DFT results

TiWN (P3m1), (11-20) surface, 4.5 Å film / GGA-PBE / average DOS within approximately ±0.2 eV of the Fermi level: 0.665 states/eV per atom
portlandite (CaH2O2), two-dimensional structure, 2 layers / vdW-DF-cx / cleavage energy Ecl: 0.5 J m-2
rhombohedral AlBN2 (R3m), neutral vacant Al site (site 2 of 2), 32-atom cell / r²SCAN / mean radial displacement of the defect's first coordination shell (positive outward): 0.114 Å / maximum host-atom displacement: 0.154 Å
WZ AlAs / HSEsol / calculated widest band gap in the vicinity of the Fermi level: 2.383 eV / calculated occupied-unoccupied gap: 2.383 eV; vs experiment: AlAs (F-43m): band gap = 2.16 eV (298 K)
orthorhombic MoRe2O9 (Cmmm) / WC / average DOS within approximately ±0.4 eV of the Fermi level: 0.306 states/eV per atom
monoclinic NbZrHfS6 (Cm), two-dimensional structure, 1 layer / PBE+D3(BJ) / average DOS within approximately ±0.2 eV of the Fermi level: 0.351 states/eV per atom
monoclinic ordered Sn0.25Si0.75 (C2), neutral vacant Sn site, 32-atom cell / GGA-PBE / average DOS within approximately ±0.4 eV of the Fermi level: 0.222 states/eV per atom
cubic V (Im-3m) / GGA-PBE / average DOS within approximately ±0.4 eV of the Fermi level: 1.633 states/eV per atom
(10-10) trigonal CSi2 surface (P-3m1), 11.1 Å film / rev-vdW-DF2 / work function: 4.9 eV
WMo3S8 (Pmm2), Bi substituting for Mo (site 2 of 3), 1 in 6 / r²SCAN+rVV10 (remark: doubtful) / total spin magnetic moment of the cell: 0.937 μB
(010) orthorhombic ordered Hf0.5Ti0.5Ge surface (Amm2), 7.7 Å film / GGA-PBEsol (remark: doubtful: it includes the strain energy of another functional's geometry) / specific surface energy: 1.8 J m-2
(110) tetragonal CrSi2 surface (I4/mmm), 8.6 Å film / GGA-PBEsol (remark: doubtful) / average DOS within approximately ±0.2 eV of the Fermi level: 0.709 states/eV per atom